Relaxed structures from a DFT study of these cases:
- tricarbonyl(trimethylenemethane)ruthenium adsorbed on a full inhibitor layer of 1,3-diisopropylimidazol-2-ylidene (bound by IiPr → IiPr*; 1.3 per nm²) on bare Cu(111)
- the reaction Ru(tmm)(CO)3 → Ru(tmm)(CO)2* + CO* (Ru(tmm)(CO)3 = tricarbonyl(trimethylenemethane)ruthenium) at a full inhibitor layer of 1,3-diisopropylimidazol-2-ylidene (bound by IiPr → IiPr*; 1.3 per nm²) on bare Cu(111)
- the reaction Ru(tmm)(CO)3 → Ru(CO)3* + tmm* (Ru(tmm)(CO)3 = tricarbonyl(trimethylenemethane)ruthenium) at a full inhibitor layer of 1,3-diisopropylimidazol-2-ylidene (bound by IiPr → IiPr*; 1.3 per nm²) on bare Cu(111)
- the reaction [C9H16N2]* + Ru(tmm)(CO)3 → [C9H16N2]Ru(tmm)(CO)2* + CO (Ru(tmm)(CO)3 = tricarbonyl(trimethylenemethane)ruthenium) at a full inhibitor layer of 1,3-diisopropylimidazol-2-ylidene (bound by IiPr → IiPr*; 1.3 per nm²) on bare Cu(111)
- tricarbonyl(trimethylenemethane)ruthenium adsorbed on a full inhibitor layer of 1,3-diisopropylimidazol-2-ylidene (bound by IiPr → IiPr*; 1.3 per nm²), less one molecule per cell, on bare Cu(111)
- the reaction Ru(tmm)(CO)3 → Ru(tmm)(CO)2* + CO* (Ru(tmm)(CO)3 = tricarbonyl(trimethylenemethane)ruthenium) at a full inhibitor layer of 1,3-diisopropylimidazol-2-ylidene (bound by IiPr → IiPr*; 1.3 per nm²), less one molecule per cell, on bare Cu(111)

They can include metastable forms and reference structures, such as a clean host or a free molecule. Learned potentials proposed many of the starting structures, and made any amorphous part.

A slab (C25Cu108H38N4O3Ru), relaxed in r2SCAN+rVV10 with the first 54 atoms held:
179
Lattice="13.0813 0 0 -6.5407 11.3288 0 0 0 27.5" pbc="T T F"
Cu 2.907 0 6
Cu 7.267 0 6
Cu 11.628 0 6
Cu 0.727 1.259 6
Cu 5.087 1.259 6
Cu 9.448 1.259 6
Cu -1.454 2.518 6
Cu 2.907 2.518 6
Cu 7.267 2.518 6
Cu 0.727 3.776 6
Cu 5.087 3.776 6
Cu 9.448 3.776 6
Cu -1.454 5.035 6
Cu 2.907 5.035 6
Cu 7.267 5.035 6
Cu -3.634 6.294 6
Cu 0.727 6.294 6
Cu 5.087 6.294 6
Cu -1.454 7.553 6
Cu 2.907 7.553 6
Cu 7.267 7.553 6
Cu -3.634 8.811 6
Cu 0.727 8.811 6
Cu 5.087 8.811 6
Cu -5.814 10.07 6
Cu -1.453 10.07 6
Cu 2.907 10.07 6
Cu 1.454 0 8.055
Cu 5.814 0 8.055
Cu 10.174 0 8.055
Cu -0.727 1.259 8.055
Cu 3.634 1.259 8.055
Cu 7.994 1.259 8.055
Cu 1.454 2.518 8.055
Cu 5.814 2.518 8.055
Cu 10.174 2.518 8.055
Cu -0.727 3.776 8.055
Cu 3.634 3.776 8.055
Cu 7.994 3.776 8.055
Cu -2.907 5.035 8.055
Cu 1.454 5.035 8.055
Cu 5.814 5.035 8.055
Cu -0.727 6.294 8.055
Cu 3.634 6.294 8.055
Cu 7.994 6.294 8.055
Cu -2.907 7.553 8.055
Cu 1.454 7.553 8.055
Cu 5.814 7.553 8.055
Cu -5.087 8.811 8.055
Cu -0.727 8.811 8.055
Cu 3.634 8.811 8.055
Cu -2.907 10.07 8.055
Cu 1.454 10.07 8.055
Cu 5.814 10.07 8.055
Cu 8.732 0.013 10.142
Cu 2.172 1.246 10.089
Cu 6.534 1.25 10.09
Cu 10.863 1.242 10.148
Cu -0.004 2.505 10.084
Cu 4.347 2.495 10.084
Cu 8.728 2.475 10.148
Cu 2.176 3.762 10.091
Cu 6.539 3.759 10.082
Cu 10.895 3.764 10.083
Cu -0.002 5.024 10.088
Cu 4.354 5.021 10.081
Cu 8.716 5.026 10.083
Cu -2.197 6.291 10.09
Cu 2.171 6.283 10.095
Cu 6.543 6.303 10.136
Cu -0.01 7.534 10.091
Cu 4.35 7.548 10.091
Cu 8.675 7.536 10.148
Cu -2.187 8.796 10.087
Cu 2.17 8.805 10.088
Cu -4.372 10.054 10.084
Cu -0.003 10.057 10.085
Cu 4.362 10.058 10.097
Cu -2.184 11.312 10.088
Cu 6.525 11.318 10.09
Cu 6.542 8.765 10.151
Cu 0.722 1.246 12.127
Cu 5.075 1.238 12.134
Cu -1.436 2.51 12.086
Cu 2.896 2.5 12.136
Cu 7.25 2.49 12.14
Cu 5.066 3.744 12.088
Cu 0.728 3.766 12.129
Cu 9.439 3.779 12.097
Cu -1.449 5.042 12.097
Cu 2.887 5.014 12.13
Cu 7.27 4.995 12.086
Cu 0.717 6.28 12.147
Cu 5.043 6.278 12.087
Cu 9.44 6.279 12.141
Cu -1.461 7.541 12.142
Cu 2.884 7.535 12.135
Cu -3.631 8.796 12.099
Cu 0.71 8.787 12.112
Cu 5.065 8.79 12.15
Cu 2.908 10.049 12.106
Cu -1.463 10.052 12.131
Cu 7.256 10.062 12.097
Cu -3.635 11.323 12.105
Cu 0.704 11.318 12.096
Cu 5.084 11.306 12.147
Cu 9.465 1.277 12.596
Cu 7.23 7.504 12.571
H 5.887 5.26 13.943
H 10.997 3.393 13.964
H -4.7 9.589 13.993
H 1.591 10.619 14.024
C 9.521 1.366 14.601
C 7.223 7.383 14.573
C 5.894 5.272 15.045
C 10.975 3.406 15.066
H 7.453 3.764 15.108
H -0.045 3.981 15.135
H 3.812 4.755 15.128
H 9.384 4.879 15.058
C -4.725 9.575 15.096
C 1.608 10.633 15.125
H 1.235 0.305 15.162
H 6.24 0.313 15.239
H 5.807 3.141 15.172
H -2.071 5.544 15.162
H 4.113 6.491 15.168
H 1.795 8.5 15.215
H -2.683 8.896 15.244
H 3.343 9.348 15.213
H -0.388 9.879 15.237
H 6.412 10.515 15.191
H -2.879 10.648 15.183
O 3.205 2.061 15.337
H -0.297 2.238 15.278
N 10.124 2.271 15.438
N 6.758 6.398 15.406
N 7.806 8.266 15.439
N 8.912 0.504 15.471
C 6.459 3.945 15.522
C -2.712 4.729 15.505
C 4.475 5.526 15.528
C -0.687 3.214 15.575
C 2.321 9.378 15.599
C -3.3 9.727 15.592
C -5.655 10.681 15.564
C 0.175 10.733 15.618
C 2.996 2.191 16.452
H 6.512 3.897 16.613
H 10.281 4.791 16.594
H 4.42 5.508 16.621
H -0.64 3.305 16.664
C 7.051 6.667 16.724
C 7.712 7.845 16.745
H 2.348 9.315 16.69
H -3.253 9.78 16.684
H -5.681 10.744 16.656
H 0.123 10.722 16.711
C 9.13 0.858 16.782
C 9.894 1.972 16.761
H 6.762 6.009 17.524
H 8.741 0.288 17.607
H 10.303 2.558 17.565
H 8.114 8.413 17.564
H 5.6 2.238 18.038
H 4.446 0.087 18.158
Ru 2.764 2.385 18.344
C 2.287 4.236 18.301
O 2.016 5.348 18.302
C 0.98 1.721 18.474
O -0.078 1.302 18.612
C 4.946 2.612 18.817
C 3.811 0.492 18.937
H 5.207 3.574 19.242
H -3.363 11.112 19.456
C 4.238 1.67 19.627
C 3.277 2.235 20.522
H 3.496 3.188 20.987
H 2.631 1.571 21.081

A slab (C25Cu108H38N4O3Ru), relaxed in r2SCAN+rVV10 with the first 54 atoms held:
179
Lattice="13.0813 0 0 -6.5407 11.3288 0 0 0 27.5" pbc="T T F"
Cu 2.907 0 6
Cu 7.267 0 6
Cu 11.628 0 6
Cu 0.727 1.259 6
Cu 5.087 1.259 6
Cu 9.448 1.259 6
Cu -1.454 2.518 6
Cu 2.907 2.518 6
Cu 7.267 2.518 6
Cu 0.727 3.776 6
Cu 5.087 3.776 6
Cu 9.448 3.776 6
Cu -1.454 5.035 6
Cu 2.907 5.035 6
Cu 7.267 5.035 6
Cu -3.634 6.294 6
Cu 0.727 6.294 6
Cu 5.087 6.294 6
Cu -1.454 7.553 6
Cu 2.907 7.553 6
Cu 7.267 7.553 6
Cu -3.634 8.811 6
Cu 0.727 8.811 6
Cu 5.087 8.811 6
Cu -5.814 10.07 6
Cu -1.453 10.07 6
Cu 2.907 10.07 6
Cu 1.454 0 8.055
Cu 5.814 0 8.055
Cu 10.174 0 8.055
Cu -0.727 1.259 8.055
Cu 3.634 1.259 8.055
Cu 7.994 1.259 8.055
Cu 1.454 2.518 8.055
Cu 5.814 2.518 8.055
Cu 10.174 2.518 8.055
Cu -0.727 3.776 8.055
Cu 3.634 3.776 8.055
Cu 7.994 3.776 8.055
Cu -2.907 5.035 8.055
Cu 1.454 5.035 8.055
Cu 5.814 5.035 8.055
Cu -0.727 6.294 8.055
Cu 3.634 6.294 8.055
Cu 7.994 6.294 8.055
Cu -2.907 7.553 8.055
Cu 1.454 7.553 8.055
Cu 5.814 7.553 8.055
Cu -5.087 8.811 8.055
Cu -0.727 8.811 8.055
Cu 3.634 8.811 8.055
Cu -2.907 10.07 8.055
Cu 1.454 10.07 8.055
Cu 5.814 10.07 8.055
Cu 8.728 0.014 10.116
Cu 2.164 1.239 10.14
Cu 6.512 1.251 10.104
Cu 0.004 2.499 10.12
Cu 4.335 2.494 10.111
Cu 8.73 2.471 10.132
Cu 2.166 3.751 10.112
Cu 6.548 3.769 10.075
Cu 10.898 3.753 10.076
Cu 0.01 4.991 10.124
Cu 4.359 5.028 10.071
Cu 8.72 5.021 10.076
Cu -2.191 6.282 10.072
Cu 2.174 6.273 10.081
Cu 6.554 6.31 10.129
Cu -0.007 7.527 10.069
Cu 4.359 7.546 10.073
Cu 8.684 7.544 10.131
Cu -2.196 8.798 10.071
Cu 2.17 8.795 10.064
Cu 6.554 8.776 10.126
Cu -4.354 10.088 10.121
Cu -0.007 10.063 10.074
Cu 4.37 10.053 10.087
Cu -2.197 11.323 10.096
Cu 6.53 11.319 10.113
Cu 10.868 1.235 10.154
Cu 2.907 10.039 12.042
Cu 7.243 2.509 12.105
Cu 11.582 2.519 12.094
Cu 5.084 3.782 12.061
Cu 9.428 3.768 12.09
Cu -1.467 5.026 12.082
Cu 2.935 5.044 12.103
Cu 7.282 5.04 12.091
Cu 0.724 6.3 12.108
Cu 5.1 6.308 12.085
Cu 9.439 6.278 12.101
Cu -1.456 7.529 12.088
Cu 2.909 7.538 12.092
Cu -3.637 8.788 12.099
Cu 0.715 8.784 12.087
Cu 5.114 8.772 12.117
Cu -1.443 10.011 12.081
Cu 7.296 10.001 12.115
Cu 0.714 11.303 12.079
Cu 5.04 11.283 12.133
Cu 0.679 1.2 12.203
Cu 5.07 1.253 12.175
Cu 2.88 2.528 12.179
Cu 2.956 0.011 12.258
Cu 0.749 3.786 12.291
Cu 9.358 1.254 12.631
Cu 7.323 7.525 12.815
H 2.253 10.06 13.895
C 4.204 0.422 14.016
C -0.155 1.087 14.04
H 5.173 0.948 14.129
H 9.072 3.764 14.334
H 5.299 4.097 14.287
C 1.116 4.176 14.336
H 4.956 6.444 14.274
H -2.134 10.705 14.266
H 6.923 4.754 14.425
H -2.98 6.561 14.423
O 12.109 0.361 14.504
H -3.473 9.014 14.513
C 9.22 1.155 14.643
Ru 1.369 2.237 14.584
H -1.551 3.145 14.553
H -1.857 4.859 14.755
O 1.019 5.241 14.819
C 7.394 7.449 14.837
H -1.554 7.524 14.806
C 5.965 4.667 14.943
H 3.386 8.133 14.872
H 4.474 9.529 14.891
H -4.746 10.724 14.855
C 3.259 0.984 14.995
C 2.365 9.993 14.99
H 0.869 8.465 15.085
H 4.203 2.9 15.18
C -2.037 3.879 15.192
C 5.352 6.028 15.215
C -2.533 7.209 15.181
C 9.565 3.581 15.301
C 3.556 9.118 15.312
H 0.227 10.107 15.252
N 9.128 0.036 15.426
C 2.075 0.295 15.395
C -3.409 8.418 15.433
C 1.053 9.447 15.528
N 9.377 2.153 15.568
C 3.408 2.281 15.564
H 3.412 5.333 15.739
N 6.404 6.957 15.652
N 8.291 7.986 15.734
H 6.104 4.105 15.868
H 8.697 5.415 16.002
H -2.386 6.642 16.102
H -1.571 3.846 16.178
C 4.222 5.885 16.219
H -1.861 9.649 16.227
C 0.658 2.47 16.291
H 1.787 0.3 16.439
C 8.903 4.419 16.387
H 3.683 9.006 16.393
H 3.194 2.419 16.618
H 3.822 6.839 16.552
C -2.805 9.227 16.57
H 1.074 9.337 16.616
H 7.963 3.985 16.719
C 9.269 0.326 16.761
C 9.432 1.661 16.852
H -3.438 10.044 16.904
C 6.662 7.205 16.979
C 7.846 7.852 17.032
H 4.539 5.307 17.091
H 9.559 4.53 17.255
O 0.25 2.581 17.363
H -2.574 8.582 17.422
H 2.695 10.897 17.523
H 9.582 2.292 17.708
H 5.994 6.907 17.765
H -4.687 8.223 17.877

A slab (C18Cu108H32N4), relaxed in r2SCAN+rVV10 with the first 54 atoms held:
162
Lattice="13.0813 0 0 -6.5407 11.3288 0 0 0 25" pbc="T T F"
Cu 2.907 0 6
Cu 7.267 0 6
Cu 11.628 0 6
Cu 0.727 1.259 6
Cu 5.087 1.259 6
Cu 9.448 1.259 6
Cu -1.454 2.518 6
Cu 2.907 2.518 6
Cu 7.267 2.518 6
Cu 0.727 3.776 6
Cu 5.087 3.776 6
Cu 9.448 3.776 6
Cu -1.454 5.035 6
Cu 2.907 5.035 6
Cu 7.267 5.035 6
Cu -3.634 6.294 6
Cu 0.727 6.294 6
Cu 5.087 6.294 6
Cu -1.454 7.553 6
Cu 2.907 7.553 6
Cu 7.267 7.553 6
Cu -3.634 8.811 6
Cu 0.727 8.811 6
Cu 5.087 8.811 6
Cu -5.814 10.07 6
Cu -1.453 10.07 6
Cu 2.907 10.07 6
Cu 1.454 0 8.056
Cu 5.814 0 8.056
Cu 10.174 0 8.056
Cu -0.727 1.259 8.056
Cu 3.634 1.259 8.056
Cu 7.994 1.259 8.056
Cu 1.454 2.518 8.056
Cu 5.814 2.518 8.056
Cu 10.174 2.518 8.056
Cu -0.727 3.776 8.056
Cu 3.634 3.776 8.056
Cu 7.994 3.776 8.056
Cu -2.907 5.035 8.056
Cu 1.454 5.035 8.056
Cu 5.814 5.035 8.056
Cu -0.727 6.294 8.056
Cu 3.634 6.294 8.056
Cu 7.994 6.294 8.056
Cu -2.907 7.553 8.056
Cu 1.454 7.553 8.056
Cu 5.814 7.553 8.056
Cu -5.087 8.811 8.056
Cu -0.727 8.811 8.056
Cu 3.634 8.811 8.056
Cu -2.907 10.07 8.056
Cu 1.454 10.07 8.056
Cu 5.814 10.07 8.056
Cu 2.173 1.245 10.099
Cu 10.894 1.247 10.083
Cu 0 2.502 10.093
Cu 4.357 2.49 10.102
Cu 8.704 2.502 10.077
Cu 2.173 3.752 10.094
Cu 6.527 3.766 10.092
Cu 10.901 3.766 10.079
Cu -0.004 5.022 10.095
Cu 4.349 5.01 10.079
Cu 8.701 5.028 10.075
Cu -2.187 6.289 10.082
Cu 2.171 6.275 10.085
Cu 6.547 6.305 10.135
Cu 0.001 7.547 10.087
Cu 4.353 7.546 10.078
Cu 8.682 7.543 10.13
Cu -2.181 8.808 10.084
Cu 2.165 8.811 10.091
Cu -4.375 10.066 10.091
Cu 4.345 10.066 10.091
Cu -2.185 11.316 10.106
Cu 2.14 11.313 10.132
Cu 6.532 11.311 10.096
Cu 6.542 1.215 10.152
Cu 6.548 8.773 10.155
Cu 0.005 10.084 10.154
Cu 0.719 1.242 12.143
Cu 9.448 1.241 12.072
Cu 2.897 2.495 12.145
Cu 7.243 2.499 12.106
Cu 11.63 2.505 12.112
Cu 0.715 3.758 12.141
Cu 5.068 3.751 12.132
Cu 9.445 3.776 12.068
Cu -1.458 5.023 12.127
Cu 2.876 5.006 12.122
Cu 7.255 5.005 12.132
Cu 0.71 6.276 12.137
Cu 5.037 6.256 12.058
Cu 9.441 6.259 12.083
Cu -1.452 7.544 12.099
Cu 2.864 7.54 12.089
Cu -3.643 8.815 12.075
Cu 0.712 8.804 12.14
Cu 5.05 8.816 12.104
Cu 2.881 10.058 12.142
Cu 7.257 10.062 12.147
Cu -3.64 11.316 12.14
Cu 5.077 11.319 12.13
Cu 5.087 1.229 12.167
Cu -1.446 10.067 12.156
Cu 7.197 7.518 12.524
Cu 7.299 0.008 12.807
H 8.891 2.31 13.879
H 4.624 6.897 13.918
H -3.559 7.776 13.899
C 7.133 7.189 14.501
C 7.869 0.034 14.753
H 10.614 3.651 14.803
H 1.45 7.672 14.76
H -0.307 9.336 14.764
C 8.968 2.308 14.981
C 4.697 6.958 15.018
H -1.529 7.197 14.971
C -3.579 7.761 15.004
H 3.333 8.634 14.995
H 5.028 9.087 15.045
H 11.111 1.987 15.064
H 8.07 4.249 15.139
H -2.631 5.841 15.075
H -4.393 9.744 15.084
H -2.637 9.698 15.117
H 6.904 2.925 15.188
H 2.855 5.884 15.152
N 6.114 6.785 15.319
N 8.21 7.187 15.335
N 8.703 0.925 15.381
C 10.373 2.739 15.354
H 4.276 4.871 15.351
C -2.452 6.855 15.439
C 4.297 8.368 15.424
C 7.896 3.24 15.521
C -3.535 9.201 15.486
C 3.85 5.845 15.598
C 0.964 7.881 15.716
C 0.277 9.235 15.687
N 1.257 10.332 15.655
H 0.238 7.089 15.895
H 10.47 2.955 16.422
H -2.314 6.824 16.523
H 1.707 7.832 16.514
H 4.243 8.462 16.513
C 9.148 0.448 16.591
H 7.918 3.27 16.615
C 6.551 6.545 16.601
C 7.878 6.8 16.613
H -3.558 9.261 16.578
H 3.737 5.929 16.683
C 2.041 10.567 16.763
C -0.605 9.445 16.914
H -1.079 10.427 16.895
H -1.38 8.686 16.95
H 9.828 0.998 17.215
H 5.891 6.213 17.382
H 8.604 6.725 17.402
H 2.131 9.864 17.57
H -0.017 9.361 17.83

A slab (C25Cu108H38N4O3Ru), relaxed in r2SCAN+rVV10 with the first 54 atoms held:
179
Lattice="13.0813 0 0 -6.5407 11.3288 0 0 0 27.5" pbc="T T F"
Cu 2.907 0 6
Cu 7.267 0 6
Cu 11.628 0 6
Cu 0.727 1.259 6
Cu 5.087 1.259 6
Cu 9.448 1.259 6
Cu -1.454 2.518 6
Cu 2.907 2.518 6
Cu 7.267 2.518 6
Cu 0.727 3.776 6
Cu 5.087 3.776 6
Cu 9.448 3.776 6
Cu -1.454 5.035 6
Cu 2.907 5.035 6
Cu 7.267 5.035 6
Cu -3.634 6.294 6
Cu 0.727 6.294 6
Cu 5.087 6.294 6
Cu -1.454 7.553 6
Cu 2.907 7.553 6
Cu 7.267 7.553 6
Cu -3.634 8.811 6
Cu 0.727 8.811 6
Cu 5.087 8.811 6
Cu -5.814 10.07 6
Cu -1.453 10.07 6
Cu 2.907 10.07 6
Cu 1.454 0 8.055
Cu 5.814 0 8.055
Cu 10.174 0 8.055
Cu -0.727 1.259 8.055
Cu 3.634 1.259 8.055
Cu 7.994 1.259 8.055
Cu 1.454 2.518 8.055
Cu 5.814 2.518 8.055
Cu 10.174 2.518 8.055
Cu -0.727 3.776 8.055
Cu 3.634 3.776 8.055
Cu 7.994 3.776 8.055
Cu -2.907 5.035 8.055
Cu 1.454 5.035 8.055
Cu 5.814 5.035 8.055
Cu -0.727 6.294 8.055
Cu 3.634 6.294 8.055
Cu 7.994 6.294 8.055
Cu -2.907 7.553 8.055
Cu 1.454 7.553 8.055
Cu 5.814 7.553 8.055
Cu -5.087 8.811 8.055
Cu -0.727 8.811 8.055
Cu 3.634 8.811 8.055
Cu -2.907 10.07 8.055
Cu 1.454 10.07 8.055
Cu 5.814 10.07 8.055
Cu 8.729 0.016 10.147
Cu 13.064 0.004 10.096
Cu 2.161 1.242 10.074
Cu 6.533 1.259 10.088
Cu 10.853 1.253 10.132
Cu 0.015 2.494 10.133
Cu 4.363 2.532 10.113
Cu 2.18 3.777 10.101
Cu 6.512 3.777 10.129
Cu 10.897 3.758 10.071
Cu 0.016 5.001 10.105
Cu 8.702 5.017 10.078
Cu -2.188 6.277 10.068
Cu 2.186 6.274 10.096
Cu 6.542 6.311 10.149
Cu 0.008 7.536 10.071
Cu 4.362 7.532 10.077
Cu 8.686 7.526 10.12
Cu -2.182 8.792 10.061
Cu 2.18 8.809 10.079
Cu 6.563 8.786 10.147
Cu -4.382 10.054 10.069
Cu 0.001 10.064 10.067
Cu 4.358 10.063 10.084
Cu -2.213 11.321 10.088
Cu 8.704 2.478 10.155
Cu 4.366 5.002 10.161
Cu -3.608 8.783 12.045
Cu 11.559 0.005 12.128
Cu 5.061 1.208 12.07
Cu 2.88 2.469 12.074
Cu 7.192 2.524 12.145
Cu 11.614 2.5 12.092
Cu 9.432 3.771 12.066
Cu -1.434 5.018 12.079
Cu 7.28 5.072 12.119
Cu -3.604 6.256 12.098
Cu 0.713 6.299 12.105
Cu 5.1 6.315 12.132
Cu -1.442 7.522 12.076
Cu 2.905 7.559 12.093
Cu 0.718 8.796 12.1
Cu 5.079 8.805 12.075
Cu -1.452 10.039 12.081
Cu 2.889 10.054 12.122
Cu 7.235 10.057 12.145
Cu -3.665 11.286 12.134
Cu 0.688 11.302 12.1
Cu 0.757 3.745 12.234
Cu 2.906 5.058 12.193
Cu 0.698 1.253 12.27
Cu 5.072 3.788 12.446
Cu 9.337 1.254 12.587
Cu 7.401 7.568 12.684
C -5.16 11.241 13.574
H 10.22 3.581 13.893
H 5.343 8.457 14.003
H 4.57 1.019 14.193
H -3.118 9.775 14.226
H 6.758 2.671 14.27
C 5.941 3.406 14.304
H -2.765 7.312 14.253
Ru 2.828 3.519 14.391
H 0.648 11.144 14.399
C 9.25 1.35 14.604
H 6.332 4.373 14.621
C 1.927 5.15 14.584
H 2.03 9.155 14.621
C 7.698 7.859 14.674
H -1.472 9.401 14.728
O -5.093 11.113 14.743
H -0.628 3.341 14.795
C 4.178 1.714 14.937
H -1.193 5.001 14.899
C 10.337 3.547 14.991
O 1.344 6.072 14.993
H 4.603 6.391 15
C -2.523 9.313 15.014
H 9.221 5.379 15.135
H 3.32 7.578 15.126
C 5.29 8.419 15.104
H 4.038 10.139 15.067
C 4.847 2.942 15.158
C -2.889 7.855 15.202
N 10.089 2.148 15.339
C -1.341 3.995 15.296
H 8.269 3.934 15.446
H 0.504 8.844 15.43
H 5.722 10.513 15.435
C 1.061 10.921 15.395
N 8.786 0.453 15.526
C 1.648 2.667 15.511
C 4.318 7.329 15.479
N -4.317 7.777 15.542
N 6.647 8.08 15.512
C 1.41 9.45 15.471
C 9.241 4.399 15.608
C 4.917 9.797 15.608
H 3.667 1.23 15.762
H -0.999 7.098 15.841
H -2.707 9.863 15.941
C 4.196 3.814 16.084
H 4.616 4.799 16.243
O 0.987 2.172 16.321
C -1.992 7.243 16.269
H -0.903 10.87 16.27
H -1.119 4.013 16.367
H 1.935 9.21 16.4
C 6.599 0.007 16.466
H 6.458 1.088 16.473
C 10.181 1.724 16.644
H -2.349 6.28 16.623
H 4.27 7.183 16.563
H 9.388 4.521 16.685
H 4.681 9.786 16.676
C 9.364 0.658 16.763
C 7.025 8.114 16.831
C 8.361 7.928 16.85
H 3.736 3.374 16.962
H -1.883 7.916 17.124
H 10.809 2.216 17.366
H 0.387 11.017 17.458
H 9.149 0.031 17.609
H 6.324 8.275 17.63
H -4.031 7.9 17.673

A slab (C25Cu108H38N4O3Ru), relaxed in r2SCAN+rVV10 with the first 54 atoms held:
179
Lattice="13.0813 0 0 -6.5407 11.3288 0 0 0 27.5" pbc="T T F"
Cu 2.907 0 6
Cu 7.267 0 6
Cu 11.628 0 6
Cu 0.727 1.259 6
Cu 5.087 1.259 6
Cu 9.448 1.259 6
Cu -1.454 2.518 6
Cu 2.907 2.518 6
Cu 7.267 2.518 6
Cu 0.727 3.776 6
Cu 5.087 3.776 6
Cu 9.448 3.776 6
Cu -1.454 5.035 6
Cu 2.907 5.035 6
Cu 7.267 5.035 6
Cu -3.634 6.294 6
Cu 0.727 6.294 6
Cu 5.087 6.294 6
Cu -1.454 7.553 6
Cu 2.907 7.553 6
Cu 7.267 7.553 6
Cu -3.634 8.811 6
Cu 0.727 8.811 6
Cu 5.087 8.811 6
Cu -5.814 10.07 6
Cu -1.453 10.07 6
Cu 2.907 10.07 6
Cu 1.454 0 8.055
Cu 5.814 0 8.055
Cu 10.174 0 8.055
Cu -0.727 1.259 8.055
Cu 3.634 1.259 8.055
Cu 7.994 1.259 8.055
Cu 1.454 2.518 8.055
Cu 5.814 2.518 8.055
Cu 10.174 2.518 8.055
Cu -0.727 3.776 8.055
Cu 3.634 3.776 8.055
Cu 7.994 3.776 8.055
Cu -2.907 5.035 8.055
Cu 1.454 5.035 8.055
Cu 5.814 5.035 8.055
Cu -0.727 6.294 8.055
Cu 3.634 6.294 8.055
Cu 7.994 6.294 8.055
Cu -2.907 7.553 8.055
Cu 1.454 7.553 8.055
Cu 5.814 7.553 8.055
Cu -5.087 8.811 8.055
Cu -0.727 8.811 8.055
Cu 3.634 8.811 8.055
Cu -2.907 10.07 8.055
Cu 1.454 10.07 8.055
Cu 5.814 10.07 8.055
Cu 8.728 0.016 10.133
Cu 2.157 1.251 10.096
Cu 6.543 1.257 10.075
Cu -0.006 2.497 10.134
Cu 4.346 2.514 10.092
Cu 8.728 2.475 10.148
Cu 2.168 3.771 10.117
Cu 6.51 3.772 10.12
Cu 10.888 3.758 10.083
Cu -0.003 4.995 10.111
Cu 4.348 5.022 10.108
Cu 8.699 5.009 10.088
Cu -2.195 6.279 10.07
Cu 2.179 6.272 10.092
Cu 6.552 6.308 10.147
Cu 0.002 7.537 10.067
Cu 4.363 7.536 10.085
Cu 8.687 7.524 10.117
Cu -2.19 8.801 10.064
Cu 2.18 8.814 10.072
Cu -4.396 10.062 10.083
Cu 0.004 10.066 10.071
Cu 4.375 10.065 10.109
Cu -2.186 11.322 10.066
Cu 6.525 11.319 10.061
Cu 10.869 1.229 10.164
Cu 6.56 8.781 10.178
Cu -3.644 8.797 12.039
Cu 5.093 1.23 12.075
Cu 2.907 2.468 12.124
Cu 7.237 2.505 12.121
Cu 11.564 2.517 12.116
Cu 9.426 3.759 12.112
Cu -1.476 5.024 12.106
Cu 7.249 5.027 12.137
Cu 0.687 6.297 12.088
Cu 5.098 6.298 12.121
Cu 9.439 6.253 12.097
Cu -1.457 7.533 12.067
Cu 2.896 7.57 12.074
Cu 0.716 8.804 12.092
Cu 5.07 8.782 12.12
Cu -1.446 10.049 12.087
Cu 2.893 10.071 12.107
Cu -3.606 11.289 12.073
Cu 0.705 11.321 12.1
Cu 0.723 1.228 12.182
Cu 0.722 3.742 12.242
Cu 5.039 3.77 12.207
Cu 2.898 5.066 12.18
Cu -5.804 10.052 12.201
Cu 5.052 11.323 12.205
Cu 9.365 1.246 12.747
Cu 7.307 7.531 12.713
C 6.513 11.294 13.582
H -3.192 8.275 13.853
H 5.363 8.985 14.342
H 3.708 1.063 14.427
Ru 2.477 3.703 14.393
H 10.251 3.764 14.409
H 1.799 9.922 14.363
H 6.719 0.486 14.518
H 5.347 2.872 14.473
C 0.647 3.294 14.523
C 2.216 5.557 14.499
H 7.768 3.364 14.571
H 4.994 6.51 14.678
C 7.586 7.502 14.717
C 9.343 1.17 14.769
H -2.507 10.359 14.841
O 6.525 11.31 14.76
H -1.747 6.649 14.931
O 1.958 6.637 14.853
H -1.011 8.232 14.882
H 3.725 8.581 14.857
O -0.38 2.972 14.962
C -3.13 8.317 14.954
C 3.077 1.626 15.105
C 4.671 3.443 15.104
H 8.196 5.003 15.06
H -0.551 10.326 15.123
C 4.769 8.59 15.17
H -4.227 10.153 15.158
C 8.299 3.95 15.325
C -1.823 7.659 15.337
C 1.585 10.375 15.343
C 0.228 11.062 15.309
C 9.772 3.565 15.378
N -4.319 7.605 15.416
C -3.235 9.763 15.39
H 2.238 1.096 15.538
H 5.09 4.342 15.535
C 5.216 7.183 15.518
N 9.149 0.083 15.587
N 9.857 2.113 15.615
N 6.68 7.177 15.692
C 3.655 2.723 15.81
H 4.899 9.268 16.018
H 0.934 8.496 16.102
H -2.64 5.398 16.199
H 6.573 0.22 16.27
H 7.83 3.778 16.299
H -1.658 7.639 16.419
C 1.582 9.309 16.425
C 10.471 4.348 16.473
H -3.047 9.878 16.462
C 2.734 3.487 16.585
H -1.572 4.055 16.604
H 3.461 6.627 16.593
H 2.567 8.887 16.611
C 4.528 6.7 16.783
C 8.586 7.352 16.755
C 9.592 0.336 16.866
C 10.041 1.608 16.882
C 7.277 7.078 16.93
H 1.902 2.973 17.051
H 3.069 4.391 17.074
H 4.887 5.724 17.112
H 9.936 4.254 17.421
H 1.182 9.708 17.36
H -3.687 7.396 17.462
H 4.67 7.415 17.597
H 3.015 10.933 17.65
H 10.481 2.175 17.679
H 6.742 6.817 17.822
